Calculated properties

rhombohedral BaNa4P2 (space group R-3m, #166) by LAK => net magnetization 0.00 μB per atom